{"formula": "Co3Fe (11-20) surface", "sg": "#166", "case": "6.2 Å slab", "xc": "HISS", "E_vac − EF [eV]": 3.96}
{"formula": "Ni14CrNb", "sg": "#123", "xc": "BEEF-vdW", "DOS within ~0.4 eV of EF [states/eV per atom]": 1.441, "spin polarization around the Fermi energy [%]": -15.90, "max. atomic spin moment ms [Bohr magnetons]": 1.524}
{"formula": "LaCuIrGe2", "sg": "I-4m2", "case": "(100) surface, 6.3 Å film", "xc": "DFT-PBEsol", "theoretical band gap [eV]": 0.00}
{"formula": "BiPdMg2 (110) surface", "sg": "#123", "case": "7.0 Å slab", "xc": "DFT-r2SCAN", "surface energy γ [J/m2]": 0.59}
{"formula": "Ga3AlLa3", "sg": "#44", "xc": "PET-MAD-S 1.6 (machine-learned potential)", "atomic volume [A^3/atom]": 26.4}
{"formula": "ZnHgMg2Se2S2", "sg": "#5", "xc": "WC", "isotropic aggregate VP [km s⁻¹]": 4.150, "aggregate shear-wave velocity VS [km s⁻¹]": 1.887, "θD from elastic constants [K]": 218.4}
{"formula": "InYSe2", "sg": "#160", "xc": "DFT-r2SCAN", "a-axis lattice constant [angstrom]": 4.120, "lattice parameter c [angstrom]": 23.54}
{"formula": "Sc3HfCu2", "sg": "P4mm", "case": "(110) surface, 9.0 Å film", "xc": "DFT-HSE06", "remark": "doubtful", "E_vac − EF [eV]": 3.38}
{"formula": "Ge5Si", "sg": "#11", "xc": "PET-MAD-S 1.6 (machine-learned potential)", "atomic volume [A^3/atom]": 22.4}
{"formula": "NiCoZr2 (010) surface", "sg": "#11", "case": "6.0 Å slab", "xc": "SevenNet-0 (machine-learned potential)", "surface energy γ [J/m2]": 1.74}
{"formula": "RhSbS (001) surface", "sg": "#198", "case": "12.0 Å slab", "xc": "DFT-PBEsol", "surface energy γ [J/m2]": 1.15}
{"formula": "Pd7Fe", "sg": "#69", "xc": "DFT-PBEsol", "DOS within ~0.4 eV of EF [states/eV per atom]": 1.126, "spin polarization around the Fermi energy [%]": -17.90, "max. atomic spin moment ms [Bohr magnetons]": 3.337}